| formula | case | theory | remark | Ru-O distance in the transition state (breaking bond) [Å] | magnitude of the transition state's imaginary frequency (rigid slab) [cm-1] | zero-point correction to the forward barrier [eV] |
|---|---|---|---|---|---|---|
| the reaction Ru(acac)(CO)2* → Ru(CO)2* + acac* on Ru(10-15) | acac: acetylacetonate | rev-vdW-DF2 | the barrier may be too low, as DFT didn't follow the whole path | 2.79 | 70 | -0.02 |